Simulation summary

1. Al2Zn3SeS5 (R3, no. 146): r2SCAN high-frequency dielectric constant ε_∞ 5.07, ionic permittivity 3.04, real part of the refractive index 2.25, refractive index anisotropy (Δn) 0.011, below-gap reflectance 0.148, α_e 32.1 Å³ per formula unit
2. pyrochlore-type scandium pyrosilicate: r2SCAN (remark: has imaginary modes) high-frequency dielectric constant ε_∞ 4.11, real part of the refractive index 2.03, refractive index anisotropy (Δn) 0.000, below-gap reflectance 0.115, α_e 12.2 Å³ per formula unit, largest ω_LO among the polar modes 881 cm-1; vs experiment: Sc2Si2O7 (thortveitite, C2/m): refractive index = 1.793 (single crystal, at 589 nm, middle principal value)